[LDA] Ta2W2Cu in I4/mmm: N(E) within ~0.4 eV of E_F = 0.668 states/eV per atom
[GGA-PBEsol] Nb-Ir compound NbIr3 in R-3m, No. 166: N(E) within ~0.4 eV of E_F = 0.434 states/eV per atom, arithmetic mean of the Voigt and Reuss shear moduli = 227.7 GPa, VRH-averaged elastic modulus E = 561.0 GPa, max. Γ phonon freq. (computed cell) = 223.4 cm^-1, ν (Hill average) = 0.232, isotropic aggregate V_P = 5.861 km/s
[r²SCAN] copper nickel silicide (CuNi2Si) in I4/mcm, No. 140, constrained to the PtNi2Si lattice: N(E) within ~0.4 eV of E_F = 0.549 states/eV per atom
[HSE06] Ta-Ga compound TaGa in P21/m, No. 11: N(E) within ~0.4 eV of E_F = 0.200 states/eV per atom